Simulation summary

* Hf diffusion along the Ir(111)/Ti-terminated TiN(111) coincidence interface, 16:13 heterointerface supercell, azimuthal angle 13.9°, misfit strain of 0.8% and 0.8% accommodated in TiN: RPBE (remark: the same calculation in r2SCAN missed its lab check; an idealized interface; metastable, as the host can rebuild around the defect) Em(Hf_Ir–V_Ir) along [1̄01] 2.50 eV, Em(Hf_Ir–V_Ir) along [12̄1] 2.50 eV